{"compound": "film of TaC (100) [Fm-3m] on BaTiO3 (100) [P4mm]", "method": "r2SCAN+rVV10 with HSE06 band edges", "remark": "this method failed a lab check: a barrier's change between two metals on one substrate", "n-type SBH [eV]": 0.01, "p-type SBH [eV]": 3.28}
{"compound": "film of VRh3 (110) [Pm-3m] on YScO3 (100) [Pnma]", "method": "r2SCAN+rVV10 with HSE06 band edges", "remark": "this method failed a lab check: a barrier's change between two metals on one substrate", "n-type SBH [eV]": 2.60, "p-type SBH [eV]": 3.70}
{"compound": "film of NiB (010) [Cmcm] on MgO (100) [Fm-3m]", "method": "r2SCAN+rVV10 with HSE06 band edges", "remark": "this method failed a lab check: a barrier's change between two metals on one substrate", "n-type SBH [eV]": 3.19, "p-type SBH [eV]": 3.51}
{"compound": "WSi2/Si (110) stack, with segregated Pt", "method": "r2SCAN with HSE06 band edges", "remark": "this method failed its lab check", "n-type SBH [eV]": 0.77, "p-type SBH [eV]": 0.35}
{"compound": "Cu (111)/KCl (110) interface", "method": "r2SCAN+rVV10 with HSE06 band edges", "n-type SBH [eV]": 2.70}
{"compound": "oxygen on an interstitial interface site of a WSi2(110) film on Si(001)", "system": "1.12×10¹⁴ per cm²", "method": "DFT (r2SCAN)", "remark": "another sort of site lies lower; an idealized interface; this method failed its lab check", "Schottky barrier height for electrons, φBn [eV]": 0.61, "hole barrier height [eV]": 0.17}
{"compound": "a-Tm0.6B0.4O1.5 in contact with Si", "method": "r2SCAN with hybrid band edges", "remark": "a learned potential made the glass; this method failed its lab check; 4f levels left out", "conduction-edge offset (insulator relative to the semiconductor) [eV]": 2.362, "valence-edge offset (barrier for holes) [eV]": 3.362}
{"compound": "Cu (111)/β-gallia-type Ga2O3 (010) interface", "method": "r2SCAN+rVV10 with HSE06 band edges", "n-type SBH [eV]": 1.36, "measured": "Cu on Ga2O3 (β): Schottky barrier for electrons 0.98 eV (6e+16 carriers per cm³, n-type, plain Schottky diode, ideality factor 1.05, I-V)"}